Calculated properties

At the DFT (r2SCAN) level, an As dangling bond (backed by one Al, one Ga and one In) with O in place of the As near the interface of Al2O3 on As-terminated In0.5Ga0.5As(001) (0.8 Å into the In0.5Ga0.5As from interface 2, the lower As-terminated (001) face of In0.5Ga0.5As against Al2O3) (remark: one site in one model; shallow levels aren't counted) shows a q(EF = E_VBM), In0.5Ga0.5As of 0.00 e and a lowest-energy charge state with the Fermi level at the In0.5Ga0.5As CBM of -2 e.